{"compound": "ordered TlScTe₁.₅Se₀.₅", "space_group": "R3̄m, no. 166", "system": "gap: own, wavelength: 365, period: 100, width: 30, height: 150", "method": "Meep, on r2SCAN", "wire-grid polarizer extinction ratio at 365 nm [dB]": 44.0, "pass-axis transmittance of the wire grid at 365 nm [%]": 61}
{"compound": "FeB₄", "space_group": "Pnnm, no. 58", "method": "Meep, on r2SCAN", "wire-grid polarizer extinction ratio at 365 nm [dB]": 29.1, "pass-axis transmittance of the wire grid at 365 nm [%]": 65}
{"compound": "Ta2WSi6", "space_group": "C222", "method": "Meep, on r2SCAN", "wire-grid polarizer extinction ratio at 365 nm [dB]": 58.2, "pass-axis transmittance of the wire grid at 365 nm [%]": 58}
{"compound": "CaMg2Sb2", "space_group": "P-3m1", "method": "Meep, on r2SCAN with the gap of HSE06", "wire-grid polarizer extinction ratio at 365 nm [dB]": 52.6, "pass-axis transmittance of the wire grid at 365 nm [%]": 55}
{"compound": "rock-salt YSb", "space_group": "Fm-3m", "method": "Meep, on r2SCAN", "wire-grid polarizer extinction ratio at 365 nm [dB]": 27.2, "pass-axis transmittance of the wire grid at 365 nm [%]": 66}
{"compound": "Ni₄CoO₈", "space_group": "R3̄m, no. 166", "method": "Meep, on r2SCAN+U with the gap of HSE06", "wire-grid polarizer extinction ratio at 365 nm [dB]": 28.1, "pass-axis transmittance of the wire grid at 365 nm [%]": 65}
{"compound": "BaMg₃Ag₂", "space_group": "P6/mmm, no. 191", "method": "Meep, on r2SCAN", "wire-grid polarizer extinction ratio at 365 nm [dB]": 14.8, "pass-axis transmittance of the wire grid at 365 nm [%]": 60}
{"compound": "FePt₁₂O₁₆", "space_group": "Fm3̄, no. 202", "method": "Meep, on r2SCAN+U", "wire-grid polarizer extinction ratio at 365 nm [dB]": 18.0, "pass-axis transmittance of the wire grid at 365 nm [%]": 67}
{"compound": "Sc₂MgIr₂Sb₂", "space_group": "I4̄2d, no. 122", "method": "Meep, on r2SCAN with the gap of HSE06", "wire-grid polarizer extinction ratio at 365 nm [dB]": 41.7, "pass-axis transmittance of the wire grid at 365 nm [%]": 61}
{"compound": "Zr6Re2Os", "space_group": "Cmcm", "system": "gap: HSE06, wavelength: 365, period: 100, width: 30, height: 170", "method": "Meep, on r2SCAN", "wire-grid polarizer extinction ratio at 365 nm [dB]": 46.1, "pass-axis transmittance of the wire grid at 365 nm [%]": 61}
{"compound": "Sc₂O", "space_group": "P4₂/mnm, no. 136", "method": "Meep, on r2SCAN", "wire-grid polarizer extinction ratio at 365 nm [dB]": 17.7, "pass-axis transmittance of the wire grid at 365 nm [%]": 67}
{"compound": "W2CuAl5", "space_group": "P-4m2", "system": "gap: HSE06, wavelength: 365, period: 100, width: 30, height: 150", "method": "an index that was given by hand", "remark": "a lower bound, with an index that was given by hand", "wire-grid polarizer extinction ratio at 365 nm [dB]": 67.6}
{"compound": "Sc₂Hf₃BP₃", "space_group": "P6₃/mcm, no. 193", "system": "gap: HSE06, wavelength: 365, period: 100, width: 30, height: 150", "method": "Meep, on PBEsol", "wire-grid polarizer extinction ratio at 365 nm [dB]": 29.2, "pass-axis transmittance of the wire grid at 365 nm [%]": 65}
{"compound": "TiW3Si8", "space_group": "P4/mmm", "method": "Meep, on r2SCAN", "wire-grid polarizer extinction ratio at 365 nm [dB]": 48.1, "pass-axis transmittance of the wire grid at 365 nm [%]": 57}
{"compound": "PaB₁₂", "space_group": "Fm3̄m, no. 225", "method": "Meep, on r2SCAN", "wire-grid polarizer extinction ratio at 365 nm [dB]": 36.4, "pass-axis transmittance of the wire grid at 365 nm [%]": 65}
{"compound": "CaPb₄Se₅", "space_group": "I4/m, no. 87", "method": "Meep, on r2SCAN+rVV10 with the gap of HSE06", "wire-grid polarizer extinction ratio at 365 nm [dB]": 46.3, "pass-axis transmittance of the wire grid at 365 nm [%]": 61}
{"compound": "Mo₂Re₂N", "space_group": "R3̄m, no. 166", "method": "Meep, on r2SCAN", "wire-grid polarizer extinction ratio at 365 nm [dB]": 48.5, "pass-axis transmittance of the wire grid at 365 nm [%]": 59}
{"compound": "RhAsSe", "space_group": "Pca2₁, no. 29", "method": "Meep, on r2SCAN+rVV10 with the gap of HSE06", "wire-grid polarizer extinction ratio at 365 nm [dB]": 48.1, "pass-axis transmittance of the wire grid at 365 nm [%]": 59}
{"compound": "Y₄Rh₇As₆", "space_group": "Im3̄m, no. 229", "method": "Meep, on r2SCAN", "wire-grid polarizer extinction ratio at 365 nm [dB]": 26.5, "pass-axis transmittance of the wire grid at 365 nm [%]": 65}
{"compound": "ZrPtGe", "space_group": "F4̄3m, no. 216", "method": "Meep, on r2SCAN with the gap of HSE06", "wire-grid polarizer extinction ratio at 365 nm [dB]": 48.4, "pass-axis transmittance of the wire grid at 365 nm [%]": 58}
{"compound": "Ba₆Pb₁₀Zr₅O₁₆S₁₀", "space_group": "I4/mmm, no. 139", "method": "Meep, on r2SCAN with the gap of HSE06", "wire-grid polarizer extinction ratio at 365 nm [dB]": 40.9, "pass-axis transmittance of the wire grid at 365 nm [%]": 61}
{"compound": "Ga₄Bi₃Sb", "space_group": "I4̄2m, no. 121", "method": "Meep, on r2SCAN+rVV10", "wire-grid polarizer extinction ratio at 365 nm [dB]": 53.0, "pass-axis transmittance of the wire grid at 365 nm [%]": 58}
{"compound": "LaRu₂B₂", "space_group": "Fddd, no. 70", "system": "gap: HSE06, wavelength: 365, period: 100, width: 30, height: 150", "method": "Meep, on r2SCAN", "wire-grid polarizer extinction ratio at 365 nm [dB]": 34.9, "pass-axis transmittance of the wire grid at 365 nm [%]": 64}
{"compound": "MnB₄", "space_group": "P2₁/c, no. 14", "system": "gap: HSE06, wavelength: 365, period: 100, width: 30, height: 150", "method": "Meep, on r2SCAN", "wire-grid polarizer extinction ratio at 365 nm [dB]": 40.0, "pass-axis transmittance of the wire grid at 365 nm [%]": 62}